Calculations on a (111) slab of AuCu3-type LaPd3 (film thickness 12.2 Å) with DFT-PBE yield an electronic density of states near the Fermi level (within about 0.2 eV) of 0.333 states/eV per atom.
Calculations on a (110) slab of LaZn2 [Imma] (film thickness 7.9 Å) with DFT-PBEsol yield an electronic density of states near the Fermi level (within about 0.2 eV) of 0.767 states/eV per atom.
Calculations on a (0001) film of Au2Ag (≈14-Å-thick layer, film plane {111} in the underlying cubic frame, outermost Au exchanged for Li) with DFT-PBEsol yield an electronic density of states near the Fermi level (within about 0.2 eV) of 0.365 states/eV per atom.
With DFT-PBEsol, we obtain for the (10-10) surface of ZrTa2C3 [P-3m1] (8.3 Å film) an electronic density of states near the Fermi level (within about 0.2 eV) of 0.350 states/eV per atom.